First-principles data

lutetium monosulfide (#194) | PBEsol | electronic density of states near the Fermi level (within about 0.2 eV) 0.577 states/eV per atom | Fermi-surface average of vF 4.661 10⁵ m/s
Pb2ZrNbO6 (#123), at p = 10 GPa | r²SCAN | electronic density of states near the Fermi level (within about 0.2 eV) 0.337 states/eV per atom
PtNi2 (#71) | PBE | electronic density of states near the Fermi level (within about 0.2 eV) 1.422 states/eV per atom | Fermi-surface average of vF 2.779 10⁵ m/s | spin polarisation of the electronic states near the Fermi level -70.31 % | maximum local spin moment 0.742 Bohr magnetons
CsCl-type CaTl (Pm-3m) | PBE | electronic density of states near the Fermi level (within about 0.2 eV) 0.519 states/eV per atom | Fermi-surface average of vF 8.956 10⁵ m/s
AgCu4Al5 (#12) | PBEsol+D3 | electronic density of states near the Fermi level (within about 0.2 eV) 0.207 states/eV per atom
Sc3GaC (Pm-3m), on the lattice of Sc3SnC | PBEsol (remark: doubtful) | electronic density of states near the Fermi level (within about 0.2 eV) 0.172 states/eV per atom
TaW2Nb (F-43m), on the lattice of TaW2Mo | RPBE | electronic density of states near the Fermi level (within about 0.2 eV) 0.625 states/eV per atom | Fermi-surface average of vF 7.427 10⁵ m/s
Ta2WMo2 (#107) | r²SCAN | electronic density of states near the Fermi level (within about 0.2 eV) 0.484 states/eV per atom
HfWCSn (R3m) | r²SCAN | electronic density of states near the Fermi level (within about 0.2 eV) 0.480 states/eV per atom | Fermi-surface average of vF 5.042 10⁵ m/s
Ag2NiSn (Fm-3m), on the lattice of Cu2NiSn | LDA | electronic density of states near the Fermi level (within about 0.2 eV) 0.355 states/eV per atom | Fermi-surface average of vF 8.988 10⁵ m/s | maximum local spin moment 0.000 Bohr magnetons
CoNiSi4 (#123), biaxially strained by -1.5% in the (001) plane | PBE | electronic density of states near the Fermi level (within about 0.2 eV) 0.186 states/eV per atom
IrPtSi2 (P21/m), +1% biaxial strain in the (010) plane | PBE | electronic density of states near the Fermi level (within about 0.2 eV) 0.152 states/eV per atom | ΔE vs. the undeformed cell 3.276 meV per atom | mean in-plane normal stress in the tension-positive convention 3.468 GPa
Fe2CoNi (P4/mmm) | PBEsol | electronic density of states near the Fermi level (within about 0.2 eV) 1.234 states/eV per atom | spin polarisation of the electronic states near the Fermi level -73.39 % | maximum local spin moment 2.803 Bohr magnetons
Fe2RuPd (#47), lattice fixed to that of Fe2CoPd | LDA | electronic density of states near the Fermi level (within about 0.2 eV) 1.292 states/eV per atom | Fermi-surface average of vF 2.560 10⁵ m/s | spin polarisation of the electronic states near the Fermi level 0.73 % | maximum local spin moment 1.789 Bohr magnetons
Hf2N (P42/mnm), +1% uniaxial strain along [001] | r²SCAN | electronic density of states near the Fermi level (within about 0.2 eV) 0.407 states/eV per atom
PbSiGe2 (P-4m2), -1% biaxial strain in the (001) plane | r²SCAN | electronic density of states near the Fermi level (within about 0.2 eV) 0.064 states/eV per atom | ΔE vs. the undeformed cell 1.842 meV per atom | mean in-plane normal stress in the tension-positive convention -1.048 GPa
WReS2Se2 (P-6m2) | LDA (VWN) | electronic density of states near the Fermi level (within about 0.2 eV) 0.373 states/eV per atom
PtNiAl2 (P4/mmm), +2.25% shear strain between [010] and [001] | PBE | electronic density of states near the Fermi level (within about 0.2 eV) 0.383 states/eV per atom | Fermi-surface average of vF 7.545 10⁵ m/s
PtSi (P63mc) | r2SCAN+rVV10 | electronic density of states near the Fermi level (within about 0.2 eV) 0.304 states/eV per atom | Fermi-surface average of vF 9.855 10⁵ m/s | total-energy difference E − E_Pnma 314.9 meV per atom
Zn3Bi2 (#224) | optB88-vdW (remark: doubtful) | electronic density of states near the Fermi level (within about 0.2 eV) 0.324 states/eV per atom
iron selenide, sheet | PBEsol (remark: doubtful) | electronic density of states near the Fermi level (within about 0.2 eV) 0.699 states/eV per atom
WCrO6 (#123), lattice fixed to that of WMoO6 | SCAN (remark: doubtful) | electronic density of states near the Fermi level (within about 0.2 eV) 0.460 states/eV per atom
Hf3ZrN4 (#65), at p = 6 GPa | PBE | electronic density of states near the Fermi level (within about 0.2 eV) 0.318 states/eV per atom
W2GeSi3 (Amm2), +2% uniaxial strain along [100] | PBEsol (remark: doubtful: the k-mesh, or the interpolation on it, may be too coarse) | electronic density of states near the Fermi level (within about 0.2 eV) 0.122 states/eV per atom
In2AlNAs2 (#156) | PBEsol | electronic density of states near the Fermi level (within about 0.2 eV) 0.119 states/eV per atom
Ni2GaBi (#31), +1.5% strain along [001], no Poisson relaxation | PBEsol | electronic density of states near the Fermi level (within about 0.2 eV) 0.626 states/eV per atom
BaNi2GeSi (#107) | WC | electronic density of states near the Fermi level (within about 0.2 eV) 0.587 states/eV per atom
B2 PdAl (Pm-3m) | PBE | electronic density of states near the Fermi level (within about 0.2 eV) 0.326 states/eV per atom | Fermi-surface average of vF 9.713 10⁵ m/s | arithmetic mean of the Voigt and Reuss shear moduli 50.83 GPa | VRH Young's modulus 137.4 GPa | second-order elastic constant C11 188.6 GPa | second-order elastic constant C12 137.7 GPa
PbGeCTe, sheet | LDA | electronic density of states near the Fermi level (within about 0.2 eV) 0.206 states/eV per atom
iron(II) bromide, sheet, ε_biax = +3% in plane | RPBE | electronic density of states near the Fermi level (within about 0.2 eV) 1.212 states/eV per atom | spin polarisation of the electronic states near the Fermi level -100 % | maximum local spin moment 3.430 Bohr magnetons | ΔE vs. the undeformed cell 9.756 meV per atom | mean in-plane stress (σxx + σyy)/2 (negative in compression) 1.074 N/m
TiTaS2Te2, sheet, ε_biax = +1% in plane | PBEsol | electronic density of states near the Fermi level (within about 0.2 eV) 0.592 states/eV per atom | ΔE vs. the undeformed cell 1.708 meV per atom | mean in-plane stress (σxx + σyy)/2 (negative in compression) 0.832 N/m
Fe2CoCu (#47) | WC | electronic density of states near the Fermi level (within about 0.2 eV) 0.955 states/eV per atom | Fermi-surface average of vF 2.705 10⁵ m/s | spin polarisation of the electronic states near the Fermi level -26.97 % | maximum local spin moment 2.383 Bohr magnetons